CaAuAs in P-6m2, -2.4% uniaxial strain along [1-100]; PBEsol+D3(BJ); volume: 21.1 Å³/atom
Cl$_{5}$STl$_{2}$V in I4mm; DFT-PBEsol; formation enthalpy: -0.99 eV per atom
Au$_{2}$Cd$_{2}$ScY in P4/mmm, +1.5% biaxial strain in the (110) plane; DFT-r2SCAN; volume: 21.4 Å³/atom
Ba$_{2}$LaNbO$_{6}$ in C2/m, +1.5% shear strain between [010] and [100]; SCAN+rVV10; calculated band-gap energy: 3.62 eV